{"formula": "low-cristobalite SiO2(101) (single-silanol coverage: 4.9 nm⁻²)", "case": "band of the wag of OH2 bonded to Mg (mixed with the rock of OH2 bonded to Mg; skeletal bend at Si bonded to four O; one mode per cell) at the reacting site before the step Mg-O-H* + HfCl4 → Mg-O-HfCl3* + HCl (earlier: MgCp2 binds at O-H and loses Cp as CpH, then H2O replaces the grafted group's Cp with OH, releasing CpH), cell area 1.6 nm²", "xc": "DFT (PBEsol)", "remark": "not checked against measurements; other bonds also changed, which the equation doesn't show; rough, from few k-points", "IR band intensity per simulation cell (sum over both field directions parallel to the surface) [km/mol]": 2.4}
{"formula": "hydroxylated α-Al2O3(0001) surface with 15.3 bridging OH groups per nm²", "case": "band of the bend of OH bonded to two Al (the 3rd highest in wavenumber of 3 such; one mode per cell) at the reacting site before the step O-H* + HfBr4 → O-HfBr3* + HBr, cell area 1.4 nm²", "xc": "DFT (PBEsol)", "remark": "not checked against measurements; less sure, as it couples to atoms that were held", "integrated IR absorption intensity per cell, polarised along the surface normal [km/mol]": 4.5}
{"formula": "bare monoclinic HfO2(-111)", "case": "band of the Hf-N stretch of N bonded to two C and Hf (mixed with the torsion of CH3 bonded to N; one mode per cell) at the reacting site after the step SiMe2(NMe2)2 → SiMe2(NMe2)* + NMe2*, 1.3 nm² cell", "xc": "DFT (PBEsol)", "remark": "not checked against measurements; the product may have lower forms; less sure, as it couples to atoms that were held; rough, from few k-points", "IR band intensity per simulation cell (sum over both field directions parallel to the surface) [km/mol]": 30}
{"formula": "bare W(110)", "case": "band of the rock of CH2 bonded to C and Ru (mixed with the rock of CH3 bonded to C; C-C stretch of CH3 bonded to C; the higher in wavenumber of 2 such; one mode per cell) at the reacting site after the step Ru(dmbd)(CO)3 → Ru(dmbd)(CO)2* + CO* (dmbd = 2,3-dimethylbutadiene), 1.1 nm² cell", "xc": "DFT (PBEsol)", "remark": "not checked against measurements; the product may have lower forms", "integrated IR absorption intensity per cell, polarised along the surface normal [km/mol]": 0.3}
{"formula": "amorphous InGaZnO4 with 6.9 OH per nm²", "case": "band of the bend of OH bonded to Ga (the higher in wavenumber of 2 such; one mode per cell) at the reacting site after the step O-H* + O-AlMe2* → (O)2AlMe* + CH4 (earlier: AlMe3 monomer binds at O-H and loses Me as CH4), 1.2 nm² cell", "xc": "rev-vdW-DF2", "remark": "not checked against measurements; one small patch, and a learned potential made the glass; the product may have lower forms", "integrated IR absorption intensity per cell, polarised along the surface normal [km/mol]": 15}
{"formula": "β-Si3N4(0001) (NH2: 6.0 nm⁻², NH: 6.0 nm⁻²)", "case": "band of the antisymmetric N-H stretch of hydrogen-bonded NH2 bonded to Hf and Si (one mode per cell) at the reacting site before the step N-HfCl3* + N2H4 → N-HfCl2(NHNH2)* + HCl (earlier: HfCl4 binds at N-H and loses Cl as HCl), cell area 1.5 nm²", "xc": "DFT (PBEsol)", "remark": "not checked against measurements; rough, from few k-points", "IR band intensity per simulation cell (sum over both field directions parallel to the surface) [km/mol]": 350}
{"formula": "bare Mo(110)", "case": "band of the symmetric Mo-N stretch of NH2 bonded to two Mo (2 modes per cell) at the reacting site after the step N2H4 → NH2* + NH2* (N2H4 dissociates at its N-N bond), 1.1 nm² cell", "xc": "r²SCAN+rVV10", "remark": "not checked against measurements; the product may have lower forms", "integrated IR absorption intensity per cell, polarised along the surface normal [km/mol]": 1.8}
{"formula": "bare Ru(0001) surface", "case": "band of the N-H stretch of NH bonded to three Ru (one mode per cell) at the reacting site after the step NH2* → NH* + H* (earlier: NH2 is adsorbed alone), cell area 1.0 nm²", "xc": "DFT (PBEsol)", "remark": "not checked against measurements; the product may have lower forms", "integrated IR absorption intensity per cell, polarised along the surface normal [km/mol]": 27}